DFT results

a-SiO2 (4.1 OH/nm²), Mo(C6H6)2 adsorbed on a full inhibitor layer of (dimethylamino)trimethylsilane (bound by SiMe3(NMe2) + H* → SiC3H9* + C2H7N; 2.8 per nm²), 1.45 nm² cell, gas at 10 Pa by transition-state theory on r2SCAN+rVV10 (remark: not checked against measurements; a structure isn't fully relaxed; one patch of a glass that a learned potential made; the slab has a lower form; with estimated vibrations) -> log10 of the equilibrium fractional coverage by the intact molecule at 250 °C, ignoring reactions -7.6